{"formula": "TmCrO4", "sg": "I41/amd, No. 141", "xc": "hybrid DFT (HSE06)", "remark": "4f moments left out", "net spin moment [Bohr magnetons per atom]": 0.2}
{"formula": "Sr3SiO5", "sg": "I4/mcm", "xc": "DFT (r2SCAN)", "net spin moment [Bohr magnetons per atom]": 0.0}
{"formula": "La3PtSi3", "sg": "Imm2, No. 44", "xc": "r2SCAN+rVV10", "net spin moment [Bohr magnetons per atom]": 0.0}
{"formula": "η-carbide Ti3NiAl2C", "xc": "DFT (r2SCAN)", "net spin moment [Bohr magnetons per atom]": 0.0}
{"formula": "SrZn2N2", "sg": "P-3m1", "xc": "hybrid DFT (HSE06)", "net spin moment [Bohr magnetons per atom]": 0.0}
{"formula": "LaGeBO5", "sg": "P3121, No. 152", "xc": "DFT (r2SCAN)", "net spin moment [Bohr magnetons per atom]": 0.0}
{"formula": "Pr4ZnSi3", "sg": "Pmm2", "xc": "DFT (r2SCAN)", "remark": "4f moments left out; the magnetic order is undecided", "net spin moment [Bohr magnetons per atom]": 0.2}
{"formula": "Zr4Co4Si7", "sg": "I4/mmm, No. 139", "xc": "DFT (r2SCAN)", "net spin moment [Bohr magnetons per atom]": 0.0}